dissociative electron attachment to gas-phase AlH(OH)₂ yielding Al(OH)₂⁻ + H | CCSD(T)//ωB97X-D3(BJ) (remark: not checked against measurements) | thermodynamic threshold energy at 0 K: 2.21 eV
amorphous InGaZnO₄ (a-InGaZnO₄), O atom (bonded to 2 In and 2 Zn; 2.65 Å from the defect) at interstitial H (charge -1; as a hydroxyl; nearest metals In at 2.6 Å, Zn at 2.6 Å, Ga at 2.7 Å, In at 2.7 Å and In at 2.7 Å) | DFT (r2SCAN) (remark: not checked against measurements; a learned potential made the glass; metals trap two of the electrons, and in HSE06 such forms are almost never as stable as charge +1; without the cell's charged background, about 0.2 eV higher per unit of positive charge; with the core hole its sign may differ) | initial-state contribution to the O 1s binding energy shift from the average over O atoms in the defect-free film: 0.11 eV | initial-state O 1s core-level shift (CLS) from the same atom's binding energy in the pristine structure: -0.34 eV
clean (110) surface of molybdenum, Si atom (bonded to C and 3 Cl) of intact adsorbed Si(nPr)Cl3, at a coverage of 0.89/nm² | PBEsol ΔSCF on r2SCAN+rVV10 geometries (remark: its lab check passed, but had no case like this; at best metastable, as a reacted form is lower) | BE(Si 2p3/2) relative to the Fermi edge with single-line experimental calibration: 102.65 eV
isolated Cu adatom on the clean p(2×2) buckled-dimer Si(100) surface | r2SCAN+rVV10 (remark: this method missed its lab check on metal adatoms; the adatom is metastable, as it's lower once it enters or rearranges the surface) | adsorption energy referenced to the isolated gas-phase atom (negative if bound): -3.434 eV
one Ar atom on free-standing monolayer h-BN with a divacancy | r2SCAN+rVV10 (remark: r2SCAN+rVV10 missed its lab check on the few such cases measured; bonds of the sheet break open) | saddle-point energy for passage through the sheet, referenced to the gas phase: 2.68 eV | activation barrier E_a for the physisorbed species to penetrate the sheet: 2.78 eV
amorphous Si3N4 with 4.3 NH2 and 4.3 NH per nm², reaction APTES → C9H22NO3Si* + H* (by N-H scission, opening one of the surface's Si-N bonds; APTES = (3-aminopropyl)triethoxysilane), 1.16 nm² cell | HSE06-D3(BJ)//r2SCAN+rVV10 (remark: r2SCAN+rVV10 missed its lab check on barriers; crowded by its periodic images; its edge-sharing tetrahedra may be unusually reactive; one patch of a glass that a learned potential made; the slab has a lower form) | activation barrier from the adsorbed state: 1.43 eV | ΔE_TS (vs. separated reactants): -0.02 eV
SiO₂-on-silicon system with (001) substrate orientation, O atom (bonded to 2 Si at 1.61 to 1.63 Å with an angle of 144°; 3.9 Å from the defect's centre; 1.8 Å into the amorphous SiO2 from the interface) at a Si dangling bond (backed by three Si, a model of the Pb1 centre) with N in place of the Si (charge 0; 1.2 Å into the Si from the interface) in a stack | r2SCAN ΔSCF on HSE06 geometries (remark: atoms' shifts narrowly missed their lab check; one small model of the interface) | change in the same atom's O 1s binding energy on introducing the defect: -0.05 eV
Bi-doped Ge (Fd-3m, 8.1×10²⁰ cm⁻³, 1.85 at.% substitutional Bi), periodic charge-neutral doping, pristine r2SCAN lattice constants, SOC not included, using the L-valley conduction band edge | DFT (r2SCAN) (remark: not checked against measurements; the sampled k-points may miss some valleys) | E_F − E_CBM: 0.433 eV
amorphous In-Ga-Zn oxide (In:Ga:Zn = 5:1:3), Zn atom (bonded to 3 O; to 4 O without the defect; 3.40 Å from the defect) at interstitial H (charge -1; as a hydroxyl; nearest metals In at 2.5 Å, In at 2.6 Å, In at 2.6 Å, In at 2.7 Å and Zn at 3.4 Å) | DFT (r2SCAN) (remark: such values missed their lab check; a learned potential made the glass; it may ionize in a larger cell; metals trap two of the electrons, and in HSE06 such forms are almost never as stable as charge +1; includes a lasting rearrangement of the glass) | C_Q(⁶⁷Zn): -16.1 MHz | electric-field-gradient (EFG) asymmetry η: 0.24
elementary step cyclo[CCHCHCHCHCH]* + O* -> cyclo[CCCHCHCHCH]* + OH* on the Ir(211) surface | RPBE//rev-vdW-DF2 (remark: not checked against measurements) | reaction energy at infinite separation of the adsorbed species: 0.03 eV
Cu₂Al₃ (P3̄m1), relaxed using the r2SCAN functional | LAK | G/A (ballistic) across (0001): 0.540 ×10¹⁵ S/m² | G/A (ballistic) across (101̄0): 0.560 ×10¹⁵ S/m² | G/A (ballistic) across (112̄0): 0.550 ×10¹⁵ S/m² | G/A (ballistic) across (101̄1): 0.553 ×10¹⁵ S/m²
a single Ni adatom on a free monolayer of MoS2, with one top S in 16 missing, unreacted with the surface | r2SCAN+rVV10 (remark: this method missed its lab check) | −E_ads, relative to the free atom (positive for stable adsorption): 4.20 eV
Al(CH₃)₂Cl adsorbed on the Cu(111) surface | rev-vdW-DF2 | shortest interfacial Al–Cu bond, adsorbate Al to surface Cu: 2.67 Å | shortest interfacial Cl–Cu bond, adsorbate Cl to surface Cu: 2.41 Å | aluminum–carbon bond length in the adsorbate: 1.98 Å | aluminum–chlorine bond length in the adsorbate: 2.28 Å
Sn-doped 3C-SiC (F-43m) with 6.25% of the C sites substituted (3.0×10²¹ cm⁻³), periodic dopants in the neutral charge state, lattice vectors of the r2SCAN-relaxed undoped host, spin-orbit effects omitted | HSE06 on r2SCAN geometries (remark: not checked against measurements) | no. of free carriers per dopant (host conduction or valence band): 0.00 | calculated undoped host band gap: 2.223 eV | energy separation of filled and empty bands in the doped crystal at the calculated k-points: 0.283 eV
a-InGaO (In:Ga = 1:5), 12 O atoms (those within 4 Å of the defect) at interstitial H (charge -1; as H on metal; nearest metals Ga at 1.6 Å, Ga at 2.0 Å, Ga at 2.4 Å, In at 3.1 Å and Ga at 3.2 Å) | DFT (r2SCAN) (remark: not checked against measurements; a learned potential made the glass; usually not the lowest form at this charge; without the cell's charged background, about 0.2 eV higher per unit of positive charge) | average initial-state O 1s BE shift vs. the same atoms in the defect-free cell: -0.13 eV
beta-Ga2O3 (C2/m), Li on Ga's site, on the Ga site with 4 O neighbours at a mean 1.84 Å, net spin 3 μB at charge +1 and 2 μB at charge 0, in a metastable form at charge 0 | hybrid DFT (HSE06) (remark: the spin is unsure; the host also self-traps holes; such energies were too low in their lab check) | E_abs for hole photoemission to the valence band from q = +1 (vertical): 2.14 eV
Si(001)-(2×1):H with rebonded SB steps, reaction H* + H* → H2(g) (recombinative desorption) at two neighbouring rebonded atoms at a step's foot (Ge-H and Ge-H), A = 4.73 nm² per surface cell | HSE06-D3(BJ)//r2SCAN+rVV10 (remark: r2SCAN+rVV10 missed its lab check on barriers) | activation barrier: 1.68 eV | E_b,rev referenced to the adsorbed products: 0.02 eV | overall kinetic barrier for reaction and desorption (largest cumulative climb between any state and a later one): 1.74 eV
Sn-doped BaTiO₃ perovskite (5 Sn replacing Ti per 8 f.u.), one quasi-random cell, stress-free, space group Amm2 | r2SCAN+rVV10 (remark: not checked against measurements) | ECoN(Ti): 5.1 | largest deviation of Ti from its ideal lattice site: 0.18 Å | average bond length at the Sn sites: 2.058 Å | shortest nearest-neighbour bond length at Sn sites: 2.020 Å | ECoN(Sn): 6 | largest deviation of Sn from its ideal lattice site: 0.03 Å
the gas-phase dissociative electron attachment e⁻ + Fe(CO)4(NCMe) → Fe(CO)3(NCMe)⁻ + CO, NCMe: acetonitrile | ωB97M-V//ωB97X-D3(BJ) (remark: not checked against measurements; the double hybrid and the other functionals disagree) | thermodynamic threshold energy at 0 K: 0.42 eV
amorphous SiO₂ with 4.1×10¹⁴ OH/cm², reaction O-H* + Hf(MeCp)2Me(OMe) → O-Hf(MeCp)2Me* + MeOH (Hf(MeCp)2Me(OMe) = methoxo(methyl)bis(methylcyclopentadienyl)hafnium), 10 Pa gas pressure, 1.45 nm² cell | transition-state theory on ωB97M-V//r2SCAN+rVV10 (remark: r2SCAN+rVV10 missed its lab check on sticking probabilities; one patch of a glass that a learned potential made; the reference surface relaxed to a lower form; the slab has a lower form) | log10 of the forward rate constant from the adsorbed state (s⁻¹) at 250 °C: 4.2
AlHCl adsorbate on the Al/Co-terminated CoAl(110) facet | optB88-vdW//rev-vdW-DF2 (remark: the same calculation in rev-vdW-DF2 missed its lab check) | formation energy using bulk aluminum and the gas-phase HCl molecule as references: -3.25 eV
gas-phase ion-pair formation e⁻ + Ge(NHMe)(NEtMe) → Ge(NEtMe)⁻ + NHMe⁺ (rearranged) + e⁻ | ωB97M-V//ωB97X-D3(BJ) (remark: not checked against measurements; a ground state's spin is unsure) | thermodynamic threshold energy at 0 K: 8.95 eV
gaseous PbI3, name: lead triiodide | B2GP-PLYP-D3(BJ)//ωB97X-D3(BJ) (remark: not checked against measurements) | vertical ionization energy: 8.37 eV | adiabatic ionization energy (rearranged cation): 7.72 eV | electron affinity (adiabatic): 4.26 eV
(111) face of bare nickel, ordered monolayer of the thiol C2H6S (R-SH → RS* + ½ H2, R = ethyl), 4.81 molecules per square nanometre, with 1 in the computational cell | BEEF-vdW on rev-vdW-DF2 geometries (remark: not checked against measurements; uncertain by about 0.2 μB) | m_spin(coated FM slab) − m_spin(uncoated FM slab): -0.4 μB per molecule